When a two-dimensional (2D) nanosheet of Ga₃Se₂S is calculated with DFT-PBE, the ionization energy is 5.94 eV.